{"compound": "amorphous InGaZnO4 (cooled at 3 K/ps)", "system": "O atom (bonded to 2 In and 1 Ga; 2.83 Å from the defect) at interstitial H (charge +1; as a hydroxyl; nearest metals Ga at 2.5 Å, Ga at 2.6 Å, In at 2.6 Å, In at 2.7 Å and In at 2.7 Å)", "method": "LAK on r²SCAN geometries", "remark": "such values missed their lab check; a learned potential made the glass", "quadrupole coupling C_Q of ¹⁷O [MHz]": 3.62}